DFT results

Within r2SCAN, Ca2MgPd2 [Immm, no. 71] (remark: not checked against measurements) is found to have a share of the Fermi surface area (open sheets) of 96 % and a share of the Fermi surface area (closed hole pockets) of 4 %.
An In atom (bonded to 4 O; to 6 O without the defect; 2.73 Å from the defect) at an O vacancy (charge +2; the missing O was bonded to 3 In and 1 Zn; nearest metals Zn at 2.5 Å, In at 2.6 Å, In at 2.7 Å, In at 2.7 Å and In at 3.0 Å) in amorphous In-Zn oxide (In:Zn = 5:1) was studied in r2SCAN (remark: such values missed their lab check, which had only other elements; a learned potential made the glass; the sign means little, as η is near 1), where its quadrupole coupling C_Q of ¹¹⁵In equals 318 MHz and its field-gradient asymmetry η equals 0.93.